Q: What does r2SCAN+rVV10 give for a free-standing (111) film of 2 cation layers cut from polar orthorhombic (Pca21) HfO2 (polar axis c, with 1 × (F⁻ added on the positive face and O replaced by F on the negative face) per 45 Å² cell) (remark: not checked against measurements)?
A: The mean bond length of F bound to 1 cation (at the polarization's positive face) is 1.92 Å, the mean Bader charge of F bound to 1 cation (at the polarization's positive face) is -0.71 e, the average metal–oxygen bond distance for O bonded to 2 cations at the positively poled surface is 1.97 Å, the average Bader charge of 2-fold coordinated O on the positive polar surface is -1.24 e, the average metal–oxygen bond distance for O bonded to 3 cations at the positively poled surface is 2.15 Å and the average Bader charge of 3-fold coordinated O on the positive polar surface is -1.32 e.